Calculated properties

We ran r2SCAN on LaY2Pd (P4/mmm) and found that its interband ε2 at 0.5 eV is 64, its interband ε2 at 0.75 eV is 50, its interband ε2 at 1 eV is 34, its interband ε2 at 1.25 eV is 33, its interband ε2 at 1.5 eV is 26 and its interband ε2 at 2 eV is 17.
We ran r2SCAN+rVV10 on YO (P-3m1) and found that its calculated volume deformation potential of the minimum direct band gap is -4.37 eV and its B is 78.0 GPa.
As measured, As2Se3 (amorphous) has a bulk modulus of 14.37 GPa (298 K, adiabatic). When arsenic triselenide (C2/m) is calculated with r2SCAN+rVV10, the compression modulus is 28 GPa.
When CsBiZnTe3 (Cmcm) is calculated with r2SCAN + spin-orbit coupling, the spin-orbit-induced spin splitting in the valence band is 0.00 meV, the k-linear spin-splitting coefficient of the valence band is 0.00 eV Å, the magnitude of the conduction-band spin splitting is 0.00 meV and the coefficient α of the linear-in-k spin splitting in the conduction band is 0.00 eV Å.
When Zr4InSnC2 (P-6m2) is calculated with r2SCAN, the 4d orbital population per Zr atom (occupied states) is 2.9, the band center ε_4d − EF of occupied Zr states is -2.63 eV, the 5s orbital population per In atom (occupied states) is 1.2, the band center ε_5s − EF of occupied In states is -5.27 eV, the 5p orbital population per In atom (occupied states) is 2.2 and the band center ε_5p − EF of occupied In states is -2.27 eV.
We ran r2SCAN+rVV10 on C22H24Cl4Cu2N6S2 (P-1) and found that its calculated direct band gap is 1.40 eV.
When Ti6CO3N2 (C2/m) is calculated with r2SCAN, the 2p orbital population per N atom (occupied states) is 4.1 and the band center ε_2p − EF of occupied N states is -6.06 eV.
We ran r2SCAN on the 193Ir Mössbauer spectrum of Ti2Fe2IrPtGa2 (P-4m2) and found that its δ(Ir) relative to metallic Ir is 0.67 mm/s.
We ran r2SCAN on Ba2Ir2Al3 (C2/m) and found that its volume is 23.4 Å³/atom.
We ran r2SCAN on V6GaAs (Pm-3) (remark: metallic, and in good metals electrons carry most of the heat) and found that its Pugh's ductility index (B/G) is 2.80, its longitudinal wave speed cL is 6.36 km/s, its transverse wave speed cT is 3.13 km/s, its vm is 3.51 km/s, its Debye temperature is 442 K and its κph,min is 1.3 W/m-K.
We ran r2SCAN on Y3Pd7Ge2 (I4/mmm) and found that its avg. Bader vol. (Y) is 14.6 Å³, its avg. Bader vol. (Pd) is 20.4 Å³ and its avg. Bader vol. (Ge) is 17.0 Å³.
We ran r2SCAN on MgCo4Zn8 (I4/mmm) and found that its spectral extent of optical hyperbolicity is 0.00 eV and its average interband dielectric loss factor ε″ over the 800–2500 nm band is 25.